Simulation summary

formula, symmetry, theory, result
InPdRh2Sc4, #166, DFT (r2SCAN), width of hyperbolic range 0.00 eV; mean interband ε2 from 800 to 2500 nm 28
AsFeZr, #62, DFT (r2SCAN), energy of formation -0.77 eV/atom
La4NiPt3, #25, DFT (r2SCAN), interband ε2 (0.5 eV) 35; interband ε2 (0.75 eV) 19; interband ε2 (1 eV) 13; interband ε2 (1.25 eV) 12; interband ε2 (1.5 eV) 15; interband ε2 (2 eV) 15
Ga2MgSe6Te, #15, r2SCAN+rVV10, energy of formation -0.58 eV/atom
Au4In3, #139, DFT (r2SCAN), absorption of a small sphere in water (400 to 700 nm) 11 μm²/μm³; absorption of a small sphere in water (700 to 1350 nm) 2.5 μm²/μm³
Ce3NpO8, R-3m, r2SCAN+U, energy above hull 0.0 meV/atom; density 8.11 g/cm³
Ba2CuGa4Ge3, P-4m2, DFT (r2SCAN), permittivity at 633 nm (ε1) -1.8; permittivity at 633 nm (ε2) 21
CuNbSi, #62, DFT (r2SCAN), mean interband ε2 from 800 to 2500 nm 38
La4AgCu6S10, P-1, DFT (r2SCAN), elastic constant (C24) 5.5 GPa; elastic constant (C25) -3.4 GPa; elastic constant (C26) -0.3 GPa; elastic constant (C34) 5.8 GPa; elastic constant (C35) 4.8 GPa; elastic constant (C36) -3.0 GPa
CeSb2Se6Tl2, #12, r2SCAN+rVV10, mean Bader basin volume (Tl) 31.5 Å³; mean Bader basin volume (Ce) 19.9 Å³; mean Bader basin volume (Sb) 22.1 Å³; mean Bader basin volume (Se) 34.1 Å³
RbSrNpBr6, P-31c, r2SCAN+U, site moments (Np) 3.78 μB
NSbZr6, #148, DFT (r2SCAN), mean Bader charge (Zr) 0.61 e; mean Bader charge (Sb) -1.62 e; mean Bader charge (N) -2.03 e
Ca2S4Si, #70, DFT (r2SCAN), elastic constant (C11) 80.4 GPa; elastic constant (C12) 27.2 GPa; elastic constant (C13) 39.0 GPa; elastic constant (C22) 86.9 GPa; elastic constant (C23) 30.0 GPa; elastic constant (C33) 103 GPa
YPd9Ga2, P4/mmm, DFT (r2SCAN), nearest neighbours (Pd–Ga) 2.71 Å; nearest neighbours (Pd–Pd) 2.71 Å; nearest neighbours (Y–Pd) 2.84 Å
Ca3Mg2In2, Immm, DFT (r2SCAN), field gradient Vzz (Mg) 1.96 ×10²¹ V/m²; field gradient's asymmetry (Mg) 0.17; quadrupole coupling size (Mg) 9.45 MHz; highest NQR line (Mg) 2.82 MHz; field gradient Vzz (In) 18.9 ×10²¹ V/m²; field gradient's asymmetry (In) 0.34
AuPt6W, #123, DFT (r2SCAN), elastic constant (C11) 339 GPa; elastic constant (C12) 217 GPa; elastic constant (C13) 221 GPa; elastic constant (C33) 331 GPa; elastic constant (C44) 97.9 GPa; elastic constant (C66) 90.7 GPa
Ge6Nd2Zn3, #63, DFT (r2SCAN), permittivity at 633 nm (ε1) 8.9; permittivity at 633 nm (ε2) 25
Fe9LaTi2, #166, DFT (r2SCAN), "electrons per atom (filled shells, Fe 3d) 6.7; band centre from the Fermi level (filled shells, Fe 3d) -2.52 eV"
Ba6S5, #12, r2SCAN+rVV10, elastic constant (C11) 63.0 GPa; elastic constant (C12) 19.0 GPa; elastic constant (C13) 25.8 GPa; elastic constant (C22) 63.3 GPa; elastic constant (C23) 26.1 GPa; elastic constant (C33) 57.1 GPa
Ir4Sn4Y3, #71, DFT (r2SCAN), plasma frequency 3.23 eV; rms Fermi velocity 4.12 ×10⁵ m/s; resistivity times mean free path 21.3 ×10⁻¹⁶ Ω m²; lowest plasma frequency 2.27 eV; highest plasma frequency 4.30 eV; resistivity times mean free path along best axis 12.2 ×10⁻¹⁶ Ω m²
F6InTiZn, #15, r2SCAN+U shifted to the HSE06 gap, refractive index at 589 nm (at 12° from c) 1.62; refractive index at 589 nm (at 12° from a) 1.63; refractive index at 589 nm (along b) 1.64
CoRuSi2Y, #119, DFT (r2SCAN), nearest neighbours (Co–Si) 2.32 Å; nearest neighbours (Ru–Si) 2.32 Å; nearest neighbours (Y–Si) 3.10 Å
quaternary Heusler CoMnNiSn, #216, r2SCAN with spin–orbit coupling, "orbital moments (spins along a, Mn) 0.013 μB; orbital moments (spins along a, Co) 0.052 μB; orbital moments (spins along a, Ni) 0.033 μB"
InMoO4, #14, r2SCAN+U, "electrons per atom (filled shells, O 2p) 4.9; band centre from the valence band top (filled shells, O 2p) -3.62 eV"